Computed values

## fluorinated α-Al$_{2}$O$_{3}$(0001) with 15.3 F/nm², ligand transfer F* + SiCl(CH3)3 → Cl* + SiF(CH3)3, which hands Cl to a top Al atom (originally bonded to 3 O and 3 F), 1.37 nm² slab cell
r²SCAN+rVV10 results
remark: a surface atom is also pulled from its site; the product has a lower form
length of the newly formed Cl-Al bond in the product: 2.05 Å